Simulation summary

Q: What does PBEsol ΔSCF on HSE06 geometries give for a Si atom (bonded to 1 F at 1.61 Å and 3 Si at 2.34 to 2.42 Å; bonded to the added F; 0.7 Å into the Si from the interface) at a Si dangling bond (backed by three Si, a model of the Pb1 centre) with added F (charge 0; at the interface) in a stack of SiO2-covered Si(001) (remark: atoms' shifts narrowly missed their lab check; one small model of the interface; the frozen core made Si's shifts 12% too large in test molecules)?
A: The Si 2p core-level shift (CLS) referenced to the same atom in the defect-free cell is 0.93 eV, the initial-state contribution to the Si 2p core-level shift relative to the same atom without the defect is 0.82 eV and the final-state component of the Si 2p CLS vs. the same atom in the defect-free cell is 0.11 eV.

Task: estimate the HSE06 ΔSCF result for a Si atom (bonded to 3 C at 1.87 to 1.90 Å; 3.2 Å from the defect's centre; 0.8 Å into the 4H-SiC from the interface at the Si face (0001) of 4H-SiC) at an O vacancy with added H (charge 0; spin moment 1 μB; 1.6 Å into the amorphous SiO2 from the interface at the Si face (0001) of 4H-SiC) in a stack of nitrided SiO2 on the polar faces of 4H-SiC (remark: atoms' shifts narrowly missed their lab check; one small model of the interface; the mean of any spin-split line; a lower structure may be missing; the frozen core made Si's shifts 12% too large in test molecules).
Answer: Si 2p core-level shift (CLS) referenced to the same atom in the defect-free cell -0.68 eV